First-principles data

Crystal & Symmetry & Theory & Bulk modulus [GPa] \\
\hline
TlCu$_3$S$_2$ & P$\bar{3}$m1 & PET-OMAD-S (machine-learned potential) & 20 \\
BaAg$_2$GaGe & I$\bar{4}$m2 & GGA-PBEsol & 59 \\
HfSn$_2$SiO$_8$ & I$\bar{4}$m2 & PET-OMat-S (machine-learned potential) & 171 \\
CoAl2 & P-62m & GGA-PBEsol & 149 \\
MgSc$_2$In & P4/mmm & PET-OMat-S (machine-learned potential) & 59 \\
TaTi$_2$W$_3$ & P4/mmm & GGA-PBEsol & 221 \\
ScZrCu4Ga2 & P-6m2 & GGA-PBEsol & 128 \\
In$_5$GaSb$_6$ & P$\bar{4}$m2 & PET-MAD-S 1.6 (machine-learned potential) & 44 \\
LaPtAl$_4$Ge$_2$ & R$\bar{3}$m & SevenNet-l3i5 (machine-learned potential) & 90 \\
Nb$_6$RuIr & Pm$\bar{3}$ & DFT-LDA & 242 \\
YSc$_3$Hf$_4$Ag$_4$ & Cm & GGA-PBEsol & 92 \\
CdNbPd$_2$ & P4/mmm & HSE06 hybrid DFT & 155 \\